First-principles data

Compound  Symmetry  Case  experiment  Method  Remark  Result
B1 F4 Ga1  I4̄2m  -  -  DFT (PBEsol)  without LO-TO splitting  maximum zone-center phonon frequency (no LO-TO splitting) 1007 cm-1
C1 Mg1 N2  R3̄m  -  -  M05-2X  -  calculated smallest valence-to-conduction band gap at the same k-point 8.342 eV
Cs₂SrPb₂Se₄ (cesium strontium lead selenide)  C2/m  -1% equibiaxial strain in (001)  -  DFT (PBEsol)  -  cell volume per atom 34.9 A^3/atom
Ir2 S1 Se5 Zr1  Cm  -  -  hybrid DFT (HSE06)  -  calculated band-gap energy 0.00 eV
Mg₂ZnN₂ (magnesium zinc nitride)  C2/m  -  -  SevenNet-l3i5 (machine-learned potential)  without LO-TO splitting  maximum zone-center phonon frequency (no LO-TO splitting) 602 cm-1
CuAgIn2Se4  I-4  -  -  DFT (r2SCAN)  -  density 5.668 g/cm3; mean nearest-neighbour distance 2.502 Å; lattice parameter along the a axis 5.946 Å; cell parameter along the c axis 11.88 Å; avg. distance from Cu to its 4 NNs 2.428 Å; avg. distance from Ag to its 4 NNs 2.641 Å
Ti-Co compound TiCo₅  Cmmm  -  -  DFT (r2SCAN)  doubtful  magnetic moment per atom 1.15 μB per atom
LaNiRuGe2  I-4m2  -  -  TM  -  formation enthalpy -0.70 eV per atom
Ta-Ni-Ga compound TaNiGa  F4̄3m  +2% (001) biaxial strain, out-of-plane dimension fixed  -  hybrid DFT (HSE06)  -  minimum optical phonon frequency ω_min at the Γ point (imaginary modes negative) 186.2 cm-1
Ti3GaC  Cmcm  -2.4% uniaxial strain along [001]  -  hybrid DFT (HSE06)  -  DOS near E_F (about ±0.2 eV) 0.453 states/eV per atom; energy relative to the unstrained structure 8.463 meV per atom; applied uniaxial stress (σ > 0 for tension) -8.216 GPa
Sc-Co-Al compound Sc₂Co₂Al  Immm  -  -  hybrid DFT (HSE06)  -  bulk modulus B_0 126 GPa
YLaAl₂Si₂ (yttrium lanthanum aluminum silicide)  P3̄m1  -  -  PET-OMAD-S (machine-learned potential)  -  elastic stiffness constant C44 61.61 GPa; Hill-averaged Poisson ratio 0.236; v_L (polycrystal) 5.729 km/s; transverse wave speed c_T in a polycrystalline solid 3.366 km/s; θ_D from elastic constants 402.6 K
Ba2Ag2SeTeF2  P4mm  -  -  PET-MAD-S 1.6 (machine-learned potential)  -  cell volume per atom 23.8 A^3/atom
Al2AsSb  C222  -  -  PET-OMat-S (machine-learned potential)  -  bulk modulus B_0 57 GPa
ordered Ga₀.₂₅Al₀.₇₅N  P3m1  at p = 5 GPa  -  DFT (PBEsol)  -  cell volume per atom 10.4 A^3/atom
BeCdZn₂Te₄ (beryllium cadmium zinc telluride)  P4̄m2  -  -  DFT (PBEsol)  -  formation enthalpy -0.35 eV per atom
BaCu2  P6/mmm  -  -  MACE-MPA-0 (machine-learned potential)  -  bulk modulus B_0 36 GPa
Ta-Rh compound TaRh  P2₁/m  -  -  optB88-vdW  -  DOS near E_F (about ±0.4 eV) 0.748 states/eV per atom
Ti-Mo-Au compound Ti₃Mo₃Au₂  R32  -  -  r²SCAN+rVV10  -  formation enthalpy -0.20 eV per atom
CsLiHgTe₂ (cesium lithium mercury telluride)  I4̄m2  -  -  hybrid DFT (HSE06)  -  calculated band-gap energy 1.51 eV
Cu2 Ge1 S3  Imm2  -1.2% uniaxial strain parallel to [001]  -  DFT (PBEsol)  -  minimum optical phonon frequency ω_min at the Γ point (imaginary modes negative) 67.23 cm-1
CaZn₂Si (calcium zinc silicide)  R3̄m  -  -  PET-MAD-S 1.6 (machine-learned potential)  -  elastic stiffness constant C44 31.53 GPa; Hill-averaged Poisson ratio 0.231; v_L (polycrystal) 4.837 km/s; transverse wave speed c_T in a polycrystalline solid 2.860 km/s; θ_D from elastic constants 348.6 K
AlPO4  F-43m  on the lattice of AlVO4  -  hybrid DFT (HSE06)  -  calculated smallest valence-to-conduction band gap at the same k-point 6.111 eV
BeZnTe2  Pmn21  +2.4% uniaxial strain along [001], other dimensions held  -  DFT (r2SCAN)  -  energy relative to the unstrained structure 3.802 meV per atom; applied uniaxial stress (σ > 0 for tension) 1.968 GPa
ScSF  P4/nmm  -  -  DFT (r2SCAN)  without LO-TO splitting  maximum zone-center phonon frequency (no LO-TO splitting) 391 cm-1
A15 Mo₃Ir  -  +2% uniaxial strain parallel to [111]  unstrained Mo3Ir (Pm-3n): band gap = 0 eV (a metal, no gap)  mBEEF  -  calculated band-gap energy 0.00 eV
S2 Se2 V1 W1  P3m1  -  -  rVV10  -  DOS near E_F (about ±0.2 eV) 0.271 states/eV per atom; near-E_F spin polarization -56.87 %; modulus of rigidity (Hill average) 30.47 GPa; polycrystalline Young's modulus (Hill) 76.44 GPa; elastic stiffness constant C11 174.3 GPa; elastic stiffness constant C12 46.38 GPa
MgCd₂ZnTe₄ (magnesium cadmium zinc telluride)  Pmm2  -  -  r²SCAN-L  -  calculated band-gap energy 1.52 eV
Ti-Pd-Ni-In compound TiPdNiIn  F4̄3m  -  -  DFT (PBEsol)  -  bulk modulus B_0 163 GPa
As1 B1 Ga3 N3  P3m1  -  -  hybrid DFT (HSE06)  without LO-TO splitting  maximum zone-center phonon frequency (no LO-TO splitting) 904 cm-1
Ge1 Si2  P3̄m1  -  -  DFT (PBEsol)  -  calculated band-gap energy 0.44 eV
Ba-Mg-Al compound BaMg₆Al₂  P4/mmm  -  -  DFT (r2SCAN)  -  lattice parameter along the a axis 4.803 Å; cell parameter along the c axis 9.763 Å; density 2.486 g/cm3; mean nearest-neighbour distance 2.964 Å